MACE-MPA-0+D3(BJ) (machine-learned potential) predicts that Cr_Fe (site 2 of 2) in orthorhombic iron disilicide (1/8 substitution) has a substitution energy of 1.24 eV.
r2SCAN meta-GGA gives In_V in Cu3Au-type VIr3 (1/8 substitution) a substitution energy of 1.81 eV.
HSE06 hybrid DFT gives In substituting for Si in MgNi2Si2 (I4/mmm) (1 in 10) a substitution energy of 1.41 eV.
r2SCAN+SOC predicts that Ir_Pt in platinum palladium phosphide PtPd3P (#12) (1/6 substitution) (remark: doubtful: it includes the strain energy of another functional's geometry) has a substitution energy of 0.62 eV.
DFT (PBEsol) gives Hf_Zr in lanthanum zirconium telluride LaZrTe3 (#12) (1/6 substitution) a substitution energy of 0.33 eV.
SevenNet-l3i5 (machine-learned potential) gives N substituting for O (site 1 of 3) in K2S2O5 (P21/m) (1 in 20) a substitution energy of 3.86 eV.
DFT-LDA predicts that Tl_Cd in Mg2CdSe2Te (#8) (1/6 substitution) (remark: doubtful: it includes the strain energy of another functional's geometry) has a substitution energy of 1.08 eV.
HSE06 hybrid DFT predicts that Cu_Ir (14-fold site) in magnesium iridium zinc boride Mg2Ir5ZnB2 (#127) (1/20 substitution) (remark: doubtful: it includes the strain energy of another functional's geometry) has a substitution energy of 0.73 eV.
PET-OMat-S+D3(BJ) (machine-learned potential) predicts that Si_W in 2H-tungsten(IV) selenide (1/8 substitution) has a substitution energy of 3.41 eV.
DFT (PBEsol) predicts that Pb_Mg in intermetallic Mg2YPd5 (#139) (1/8 substitution) has a substitution energy of 0.89 eV.
SevenNet-0 (machine-learned potential) predicts that In_Al in intermetallic Pd2Au2Al (#139) (1/5 substitution) (remark: doubtful: it relaxed to a cell whose proportions differ from the given one's by over 8%) has a substitution energy of 1.38 eV.
HSE06 hybrid DFT predicts that I_Te in Cd2Zn2Se3Te (#5) (1/4 substitution) (remark: doubtful: it includes the strain energy of another functional's geometry) has a substitution energy of 1.28 eV.